DFT results

Calculations on ordered Sr1.5Ca0.5GeS4 (C2) with DFT-HSE06 yield a mixing enthalpy with respect to Fddd Ca2GeS4 and Fddd Sr2GeS4 of 2.635 meV per atom.